Simulation summary

bare W(110), methoxo(methyl)bis(methylcyclopentadienyl)hafnium adsorbed on a full inhibitor layer of acetylacetone (enol) (bound by Hacac → C5H7O2* + ½ H2; 2.7 per nm²), less one molecule per cell,, 1.48 nm² cell by optB88-vdW//r²SCAN+rVV10 (remark: not checked against measurements) -> adsorption energy for molecular (undissociated) adsorption, negative if favourable -1.35 eV